Calculated properties

1. TiMo2Si2Ge4 (C2): r²SCAN-L (remark: doubtful: it includes the strain energy of another functional's geometry) formation energy referenced to the C222 phases of TiMo2Ge6 and TiMo2Si6 27.39 meV atom⁻¹